Task: estimate the r2SCAN + Landauer transport result for the CsCl-type NiAl(110)–S–CsCl-type NiAl(110) junction with 6.9 S atoms per nm² (listed from the bottom up, close-packed rows parallel) (remark: this method missed its lab check on sharp joins of pure metals; an idealized interface).
Answer: AR 1.20 fΩ m², mean reflection coefficient for electrons 55.2 % and area-normalized Landauer conductance 0.4604 ×10¹⁵ S/m²

Task: estimate the PBEsol + Landauer transport result for the asymmetric 61.9° grain boundary (1 -5 5)/(-7 -1 1) (Σ17) in bcc W (remark: the same calculation in r2SCAN missed its lab check; a lower structure may exist).
Answer: AR 1.46 fΩ m², mean electron reflectivity seen from the (1 -5 5) grain 55.9 %, mean electron reflectivity seen from the (-7 -1 1) grain 58.7 % and area-normalized Landauer conductance 0.3937 ×10¹⁵ S/m²

Q: What does PBEsol + Landauer transport give for the C54 TiSi2(001) / 3.4 C atoms per nm² / C54 TiSi2(001) junction (listed from the bottom up, close-packed rows parallel, with a the shortest axis and c the longest) (remark: the same calculation in r2SCAN missed its lab check on sharp joins of pure metals; an idealized interface)?
A: The AR is 1.44 fΩ m², the mean reflection coefficient for electrons is 43.6 % and the area-normalized Landauer conductance is 0.3032 ×10¹⁵ S/m².

Task: estimate the LAK + Landauer transport result for the C11b WSi2(110) / one sheet of graphene / C11b WSi2(110) junction (listed from the bottom up, matched at 4:13:4 surface cells, strained by up to 1.2%, each crystal's close-packed rows turned from the last one's by 16° then 16°, taking the sheet's zigzag rows) (remark: the same calculation in r2SCAN missed its lab check on sharp joins of pure metals; an idealized interface; sensitive to the cell, as the crystal has few channels; a lower structure may exist).
Answer: AR 37.2 fΩ m², mean reflection coefficient for electrons 82.9 % and area-normalized Landauer conductance 0.02231 ×10¹⁵ S/m²